| Crystal | Symmetry | Case | Method | Remark | Result |
|---|---|---|---|---|---|
| CMn2Zn | #166 | Ge-for-C substitution (GeC), 1 of 7 replaced | DFT-HSE06 | - | density of states within about 0.4 eV of the Fermi energy 0.331 states/eV per atom; electron spin polarization in an energy window around EF -12.45 %; largest single-site spin moment (m_max) 3.387 μ_B |
| CoCuIrSi | #216 | Au-for-Cu substitution (AuCu), 1 of 8 replaced | DFT-PBEsol | - | density of states within about 0.4 eV of the Fermi energy 0.741 states/eV per atom |
| AgMo5 | #10 | (100)-oriented surface, 5.3 Å slab | DFT-PBEsol | - | work function φ 4.20 eV |
| SnSr2 | #62 | (001)-oriented surface, 5.0 Å slab | DFT-PBEsol | - | surface energy σ 0.51 J m-2 |
| C4HfSi2Ta | #156 | - | DFT-r2SCAN | - | formation enthalpy -0.15 eV per atom |
| Fe3In | P63/mmc | - | DFT-r2SCAN | - | density of states within about 0.2 eV of the Fermi energy 0.503 states/eV per atom; electron spin polarization in an energy window around EF -38.10 %; largest single-site spin moment (m_max) 2.725 μ_B |
| FrNa2S4Sb | #121 | (100)-oriented surface, 11.0 Å slab | TASK | - | conduction band minimum below the vacuum level 2.91 eV |
| AlAs2Ga | #156 | neutral missing As atom (VAs) (site 2 of 6), 36-atom simulation cell | DFT-r2SCAN | doubtful: the moment doesn't fit the electron count, so bands are partly filled on this k-mesh | computed largest gap near EF 0.417 eV; computed occupied-unoccupied gap 0.000 eV |
| Y3PdIn5 | P-62m | - | OFR2 | doubtful: it includes the strain energy of another functional's geometry | formation enthalpy -0.69 eV per atom |
| Al2Ga2NP3 | #8 | (010)-oriented surface, 3.7 Å slab | HISS | - | conduction band minimum below the vacuum level 3.13 eV |
| AlPd5Pt2 | #55 | neutral missing Pt atom (VPt), 32-atom simulation cell | DFT-r2SCAN | - | average outward displacement of the defect's nearest neighbors -0.039 Å; displacement d_max of the most displaced host atom 0.216 Å |
| ClF2GeK | #11 | (010)-oriented surface, 5.9 Å slab | HISS | - | conduction band minimum below the vacuum level 1.53 eV |
| AsBrS | #11 | nanosheet, 2L | HSE06+D3 | - | computed smallest valence-to-conduction band gap at the same k-point 2.197 eV |
| Ge2Si3Sn5 | #44 | neutral missing Ge atom (VGe) (site 2 of 2), 30 atoms per supercell, pure elements as reference | DFT-HSE06 | doubtful: it includes the strain energy of another functional's geometry | defect formation energy 2.36 eV |
| AlCaMg | #189 | (10-10)-oriented surface, 13.5 Å slab | HSE03 | - | work function φ 3.10 eV |
| Co2Fe2Ni | #160 | (11-20)-oriented surface, 7.4 Å slab | DFT-HSE06 | - | total magnetic moment per atom 2.24 μ_B/atom |
| CeClTe | #129 | - | PBEsol+SOC | - | density of states within about 0.2 eV of the Fermi energy 2.925 states/eV per atom; largest single-site spin moment (m_max) 0.879 μ_B; magnitude of the largest atomic orbital magnetic moment 1.037 μ_B |
| CuHfSi2 | - | thin film exposing the (100) face, thickness ~7 Å, Au replacing the outermost Cu atoms | DFT-PBEsol | - | density of states within about 0.2 eV of the Fermi energy 0.544 states/eV per atom |
| Au3Sb2 | Pbam | (010) surface, 8.4 Å film | DFT-HSE06 | - | computed band-gap energy 0.00 eV |
| AgAuGe2La | #119 | Ni-for-Au substitution (NiAu), x_Ni = 20% | DFT-PBEsol | - | density of states within about 0.4 eV of the Fermi energy 0.312 states/eV per atom |
| yttrium monoaluminate | - | thin film exposing the (010) face, thickness ≈ 11 Å, indices referred to the ordered cell | DFT-r2SCAN | - | ionization potential (IP) 6.37 eV |
| BiO3Sc | #2 | - | DSH | - | computed largest gap near EF 3.832 eV; computed occupied-unoccupied gap 3.832 eV |
| AgCsKSb | #40 | neutral missing K atom (VK), 32-atom simulation cell | MS0 | - | largest single-site spin moment (m_max) 0.083 μ_B |
| CCs | #62 | (010)-oriented surface, 7.4 Å slab | DFT (LDA) | doubtful: it includes the strain energy of another functional's geometry | surface energy σ 0.33 J m-2 |